Task: estimate the r²SCAN+rVV10 result for Ge3 Li1 N4 (Pbca).
Answer: atomic volume 11.7 Å³/atom

Q: What does r2SCAN give for In2 La6 Ni1 (Fm-3m)?
A: The atomic volume is 32.0 Å³/atom.

Task: estimate the HSEsol result for Ge2 Sn1 Te3 (P3m1).
Answer: atomic volume 28.0 Å³/atom

Task: estimate the r²SCAN+rVV10 result for In2 S4 Sc1 (Imma).
Answer: atomic volume 23.0 Å³/atom